We ran r2SCAN on cubic ZrRh<sub>2</sub>Zn (Fm-3m) and found that its reflectance trough wavelength is 550 nm and its R at the reflectance dip is 33 %.
When SrMg2Cd4 (I4/mmm) is calculated with r2SCAN, the reflectance trough wavelength is 400 nm and the R at the reflectance dip is 71 %.
We ran r2SCAN on tetragonal Ca<sub>2</sub>Ni<sub>4</sub>Ge<sub>3</sub>As (P4mm) and found that its reflectance trough wavelength is 580 nm and its R at the reflectance dip is 37 %.
When tetragonal La<sub>3</sub>YRu<sub>8</sub>P<sub>8</sub> (P4/mmm) is calculated with r2SCAN, the reflectance trough wavelength is 630 nm and the R at the reflectance dip is 42 %.
When rhombohedral Y<sub>8</sub>C<sub>3</sub>NSe<sub>4</sub> (R-3m) is calculated with r2SCAN, the reflectance trough wavelength is 400 nm and the R at the reflectance dip is 23 %.
We ran r2SCAN on tetragonal Sr<sub>2</sub>LaZn<sub>2</sub> (P4/mbm) and found that its reflectance trough wavelength is 690 nm and its R at the reflectance dip is 57 %.
We ran r2SCAN on hexagonal Ba<sub>2</sub>Cu<sub>6</sub>P<sub>3</sub> (P-62m) and found that its reflectance trough wavelength is 520 nm and its R at the reflectance dip is 39 %.
When tetragonal La<sub>2</sub>Ir<sub>4</sub>AuSn<sub>3</sub> (P-4m2) is calculated with r2SCAN, the reflectance trough wavelength is 560 nm and the R at the reflectance dip is 46 %.
We ran r2SCAN on cubic K<sub>2</sub>AgPdF<sub>6</sub> (Fm-3m) and found that its reflectance trough wavelength is 750 nm and its R at the reflectance dip is 4 %.
When hexagonal Ca<sub>2</sub>NiGa<sub>3</sub> (P6<sub>3</sub>/mmc) is calculated with r2SCAN, the reflectance trough wavelength is 500 nm and the R at the reflectance dip is 51 %.
When rhombohedral Sc<sub>8</sub>CN<sub>3</sub> (R-3m) is calculated with r2SCAN, the reflectance trough wavelength is 450 nm and the R at the reflectance dip is 23 %.
We ran r2SCAN on hexagonal MgNi<sub>6</sub>Si<sub>6</sub> (P6/mmm) and found that its reflectance trough wavelength is 410 nm and its R at the reflectance dip is 41 %.